Calculated properties

1. BaCu2Ga(11-20) surface [R-3m, rhombohedral], 6.5 Å film: PBE E_vac − E_F 3.0 eV
2. LiCuO [C2/m], neutral Cu-on-Li antisite (5-fold site), 24-atom cell: PBE average outward displacement of the defect's nearest neighbors 0.043 Å, maximum atomic displacement in the host lattice 0.206 Å
3. Mn2SiGe [P2_1, monoclinic]: PET-OMat-S (machine-learned potential) formation energy from the elements -0.3 eV per atom
4. fcc gold(0 0 1) surface, 6.2 Å film: revPBE+D3(BJ) E_vac − E_F 5.1 eV [experiment: work function 5.47 eV (fcc, single crystal, (001) face)]